Simulation summary

According to optB88-vdW//r²SCAN+rVV10, the reaction N-H* + Ru(tmm)(CO)3 → N-Ru(CO)3(tmm·H)* (Ru(tmm)(CO)3 = tricarbonyl(trimethylenemethane)ruthenium) on aminated m-HfO2(001) with 3.8 bridging NH2/nm² and 3.8 bridging OH/nm² (1.06 nm² surface unit cell) (remark: not checked against measurements; the slab has a lower form) has a reaction energy from the separated reactants to the adsorbed products of 0.05 eV.
At the transition-state theory on r²SCAN+rVV10 level, bis(ethylcyclopentadienyl)ruthenium adsorbed on a full inhibitor layer of octylphosphonic acid (bound by OctPO3H2 → PC8H18O3* + ½ H2; 5.0 per nm²), less one molecule per cell, on clean TiN(100) (1.78 nm² surface unit cell) (remark: not checked against measurements; its electronic state is in doubt; with estimated vibrations) shows a log10 of the molecular desorption rate constant in s⁻¹ at 150 °C of 12.5.
At the optB88-vdW//r²SCAN+rVV10 level, the reaction O-[C3H9Si]* + LaCp3 → O-La(C5H5)2* + [C3H9Si]C5H5 (LaCp3 = tris(cyclopentadienyl)lanthanum) at a full inhibitor layer of (dimethylamino)trimethylsilane (bound by SiMe3(NMe2) + H* → SiC3H9* + C2H7N; 2.8 per nm²), less one molecule per cell, on amorphous SiO2 with 4.1 OH/nm² (1.45 nm² surface unit cell) (remark: not checked against measurements; one patch of a glass that a learned potential made; the slab has a lower form) shows a ΔE‡ relative to the separated reactants of 1.82 eV, a transition-state energy relative to the adsorbed state of 3.10 eV, a reaction energy from the separated reactants to the adsorbed products of 0.42 eV and a reaction energy from the separated reactants to the separated products of 0.45 eV.